## wurtzite (B4) ZnO with a bare (10-10) surface, Cl atom (bonded to 2 Zn of the surface) of reacted BCl3 (split into BCl2 (on O and Zn) and Cl (on Zn)), θ = 0.75 nm⁻²
PBEsol ΔSCF on r²SCAN+rVV10 geometries results
remark: not checked against measurements; other products may be lower
core-level Cl 2p3/2 binding-energy shift (relative to Cl bonded to B in gaseous BCl3): -3.07 eV

## amorphous Al2O3 with a surface fluorine density of 7.2 nm⁻², Cl atom (in Cl2HSi; bonded to Si; one of 2 alike) of reacted SiHCl3 (split into Cl2HSi (on O) and Cl (on Al)), θ = 0.90 nm⁻²
PBEsol ΔSCF on r²SCAN+rVV10 geometries results
remark: not checked against measurements; one small patch, and a learned potential made the glass; the surface is metastable, as it has a lower form; other products may be lower
core-level Cl 2p3/2 binding-energy shift (relative to Cl bonded to Si in gaseous SiHCl3): -0.51 eV